First-principles data

Au₅Zn₂Al₂ (space group C2/m, no. 12)
functional: HSE12s
calculated band gap: 0.00 eV

C15 TiCo₂, substitutional molybdenum on the cobalt site, 1/16 substitution
functional: PBEsol
substitution energy: 0.72 eV

SrMg₂As₂ (space group P3̄m1, no. 164)
functional: MACE-MPA-0 (machine-learned potential)
volume: 25.4 Å³/atom

Cr₂MnZnF₈ (space group C2/m, no. 12)
functional: HISS
remark: not the ground state
net moment: 1.08 μB/atom

ordered ZnSe₀.₄Te₀.₆ (space group Imm2, no. 44), (100) facet, 6.3 Å thick film
functional: HSE06
mean distance to the nearest neighbour: 2.498 Å
distance between the film's outermost nuclei: 4.747 Å
shortest distance between two atoms: 2.404 Å

YScN₂ (space group R3̄m, no. 166), neutral missing yttrium atom, 28 atoms per supercell, pure elements as reference
functional: HSE06
remark: doubtful: it includes the strain energy of another functional's geometry
defect formation energy: 10.00 eV

D019 MoIr₃, (0001) facet, 6.6 Å thick film
functional: mBEEF
remark: doubtful: it includes the strain energy of another functional's geometry
surface energy: 2.73 J/m2

RbSO₂H (space group C2/m, no. 12), neutral missing rubidium atom (10-fold site), supercell of 40 atoms
functional: DD-RSH-CAM
calculated widest gap near the Fermi level: 4.201 eV
calculated gap between filled and empty levels: 0.000 eV
net spin moment of the cell: 1 μB
largest spin moment on one atom: 0.424 μB

Mn₂FeGe (space group P4/mmm, no. 123), substitutional titanium on the manganese site, 1/16 substitution
functional: r²SCAN
remark: doubtful: it relaxed to a cell whose proportions differ from the given one's by over 8%
density of states within about 0.4 eV of the Fermi level: 0.601 states/eV per atom
spin polarisation near the Fermi level: -4.01 %
net spin moment of the cell: 62.2 μB
largest spin moment on one atom: 3.239 μB

Y₂Sc₅N₇ (space group C2/m, no. 12)
functional: r²SCAN
hole mass (harmonic mean over directions): 0.366 m_e

HfNi₉Si₂ (space group P4/mmm, no. 123), neutral hafnium antisite on the silicon site, 48 atoms per supercell, pure elements as reference
functional: r²SCAN
defect formation energy: 0.25 eV

CaNi₄AsP₂ (space group P4/mmm, no. 123)
functional: r²SCAN
density of states within about 0.4 eV of the Fermi level: 0.617 states/eV per atom

fergusonite yttrium niobate (space group C2/c, no. 15), substitutional cadmium on the yttrium site, 1/4 substitution
functional: LDA
remark: doubtful: the moment doesn't fit the electron count, so bands are partly filled on this k-mesh
calculated widest gap near the Fermi level: 3.511 eV
calculated gap between filled and empty levels: 0.000 eV
lab value: undoped YNbO4 (C2/c): band gap = 4.1 eV

SrGaAlSe₄ (space group P4/nbm, no. 125), (100) facet, 11.5 Å thick film
functional: HSE06
calculated smallest direct gap: 3.182 eV

ordered GaSe₀.₂₅S₀.₇₅ (space group Cm, no. 8)
functional: LDA
remark: doubtful
mean electron mass: 0.37 m_e

ordered Mg₀.₅Cd₀.₅Te (space group R3m, no. 160)
functional: HISS
calculated widest gap near the Fermi level: 2.433 eV
calculated gap between filled and empty levels: 2.433 eV

Ta3NbC4 (space group R-3m)
functional: r²SCAN+SOC
energy of formation: -0.73 eV/atom

Ca₂PtPd (space group Fm3̄m, no. 225), (110) facet, 4.9 Å thick film
functional: r²SCAN+SOC
surface energy: 0.80 J/m2

CdZn7O8 (space group Pmm2)
functional: evGW0@PBEsol
calculated widest gap near the Fermi level: 1.781 eV
calculated gap between filled and empty levels: 1.781 eV

CsAsH₂ (space group Cm, no. 8), (010) facet, 8.9 Å thick film
functional: WC
ionization energy: 3.06 eV

YScSe₂ (space group P3̄m1, no. 164), neutral scandium antisite on the selenium site, supercell of 36 atoms
functional: HSE06
density of states within about 0.4 eV of the Fermi level: 0.525 states/eV per atom

HfZrS₂Se₂ (space group P2/m, no. 10), substitutional bismuth on the selenium site (next to 3 Zr), 1/8 substitution
functional: SCAN+rVV10
remark: doubtful: it includes the strain energy of another functional's geometry
substitution energy: 2.85 eV

MgAg3Ga3 (space group R-3m), (10-11) surface, 12.6 Å film
functional: r²SCAN+SOC
remark: doubtful: it includes the strain energy of another functional's geometry
surface energy: 0.63 J/m2

Li3ScB2O6 (space group P21/c), F substituting for O (site 3 of 3), 1 in 24
functional: r²SCAN
net spin moment of the cell: 1 μB
largest spin moment on one atom: 0.354 μB

ZnInPS (space group R3m), (11-20) surface, 12.0 Å film
functional: HSE06
surface energy: 0.51 J/m2

La8Rh5Co (space group I-4), Ag substituting for Rh (site 1 of 2), 1 in 10
functional: r²SCAN+SOC
remark: doubtful: it includes the strain energy of another functional's geometry
substitution energy: 1.03 eV

YInSe₃ (space group P3m1, no. 156), substitutional antimony on the selenium site (next to 1 In), 1/27 substitution
functional: LDA
remark: doubtful: it includes the strain energy of another functional's geometry
substitution energy: 2.60 eV

BaSr₃Pd (space group I4mm, no. 107)
functional: PBEsol
density of states within about 0.2 eV of the Fermi level: 0.698 states/eV per atom
shear modulus (Hill average): 10.38 GPa
Young's modulus (Hill average): 25.51 GPa
elastic constant C11: 36.63 GPa
elastic constant C12: 10.21 GPa
elastic constant C13: 7.69 GPa

Zr₆RhAs₂ (space group P31m, no. 157)
functional: mBEEF
density of states within about 0.4 eV of the Fermi level: 0.810 states/eV per atom

Cs₂Ca₂PAs (space group P4mm, no. 99), substitutional lanthanum on the calcium site, 1/8 substitution
functional: DD-r²SCANH
remark: doubtful
net spin moment of the cell: 0.250 μB
largest spin moment on one atom: 0.044 μB

NbSe₂Cl₂ (space group P1̄, no. 2), 2D sheet, 2 layers thick
functional: HSE06+D3
cleavage energy: 0.21 J/m2

ilmenite-type ZnSiO3 (space group R-3), Ge substituting for Si, 1 in 8
functional: PBEsol
calculated widest gap near the Fermi level: 3.666 eV
calculated gap between filled and empty levels: 3.666 eV